Calculated properties

[ReO2F3(HF)] in water, six-coordinate, distorted octahedral, singlet spin state / B3LYP-D4/C-PCM with no outer waters / F-H bond length of the most positive H: 0.944 Å / zero-point energy: 63.9 kJ/mol / coordination number of Re: 6
H2_ads + Br_ads -> HBr_ads + H_ads on t-MoSi2(112) (Si-terminated) / harmonic transition-state theory on optB88-vdW//rev-vdW-DF2 (remark: the same calculation in rev-vdW-DF2 missed its lab check on barriers) / log10 of the forward rate constant in s⁻¹ (200 °C, per site at unit coverages): -1.3 / log10 of the forward rate constant in s⁻¹ (300 °C, per site at unit coverages): 0.5 / log10 of the forward rate constant in s⁻¹ (400 °C, per site at unit coverages): 1.8 / log10 of the backward rate constant in s⁻¹ (300 °C, per site at unit coverages): 10.2
rutile SnO2 in No. 136, V_Sn defect, charge -2, spin 1, about Ci symmetry, nucleus: Sn with 6 O at 1.97 to 2.11 Å, 3.41 Å from the atom with the most spin, mean of 2 alike / DD-PBE0 on HSE06 geometries (remark: this charge is never the stable one) / net spin on the atom (in its Voronoi cell): 0.000 electrons
boron replacing aluminum paired with oxygen replacing nitrogen at the 180-degree domain wall on (10-10) in wurtzite AlN, zigzag inversion domain boundary (IDB*), charge state q = +1, defect at fractional coordinates (0.333, 0.667, 0) and (-0.333, 0.333, 0) of the non-polar parent cell, one defect per 93 Å² of wall, planar wall motion / r2SCAN+rVV10 (remark: not checked against measurements; uncorrected for its images' field, which can attract the wall) / highest overall climb for the wall to pass the defect (easier direction): 3.501 eV / highest overall climb for the wall to pass the defect (harder direction): 3.616 eV
a free-standing (112) film of 8 cation layers cut from tetragonal (P42/nmc) HfO2, indexed on a 3.6 × 3.6 × 5.2 Å cell, at +3% biaxial strain, bare / HSE06 on r2SCAN+rVV10 geometries (remark: not checked against measurements; the film left that phase as it relaxed, and what it became depends on the search; the k-mesh can miss a band edge) / ionisation energy (mean of both faces): 7.84 eV / electron affinity (mean of both faces): 1.71 eV / calculated band gap (counting any surface states): 6.13 eV
zircon-type HfSiO4, V_O defect, net spin moment: 0 μB for charge -2, 1 μB for charge -3 / DD-r2SCAN (remark: the spin is unsure; a lower electronic state was found; such barriers missed their lab check, and real ones can be far lower) / classical capture barrier from the configuration-coordinate curves (electron capture at charge -2): 0.01 eV / Marcus capture barrier (electron capture at charge -2): 0.01 eV
adsorbate-free Ru(0001), O atom (bonded to H and C, and to Ru of the surface) of intact adsorbed iPrOH, surface coverage 0.99 nm⁻² / r2SCAN+rVV10 / bond length O-H: 0.97 Å / bond length O-C: 1.46 Å / bond length O-Ru (to the surface): 2.24 Å / height above the adsorbate-free surface's top heavy atom: 2.3 Å
aqueous conversion of [Ge(OH)3(H2O)2]⁺ (trigonal bipyramidal, singlet) to [Ge(OH)3(H2O)3]⁺ (octahedral, singlet), atom balance closed with H2O(liq) / LC-ωPBE-D3(BJ)/SMD//B3LYP-D4 with no outer waters (remark: not checked against measurements) / standard Gibbs energy change at 25 °C: 25.3 kJ/mol
interstitial H near the interface of HfO2 on Si(001), 0.6 Å into the Si from interface 1, the upper (001) face of Si against HfO2, bonded to 1 O at charge +1, bonded to 1 Hf + 1 Si at charge -1 / r²SCAN (remark: one site in one model; its depth differs with its charge; the same calculation in HSE06 missed its lab check) / effective correlation energy U (charge 0): -1.58 eV
gaseous As(NMe2)2, name: bis(dimethylamido)arsenic / ωB97M-V without VV10//ωB97X-D3(BJ) (remark: not checked against measurements) / mean static electronic polarizability: 16.0 Å³
gaseous InMe2(NEtMe), name: (ethylmethylamido)dimethylindium / ωB97M-V//ωB97X-D3(BJ) / change in the cation's energy on relaxing from the neutral's geometry: -0.50 eV
otherwise H-passivated (110) surface of Si, band of the bend of SiH bonded to three Si (6 modes per cell) at the reacting site before the step SiH2Cl* → SiH* + HCl(g) (at two bonded surface atoms (Si-SiH2Cl and Si-H)), simulation cell of 1.3 nm² / GGA-PBEsol / harmonic wavenumber (intensity-weighted mean): 591 cm-1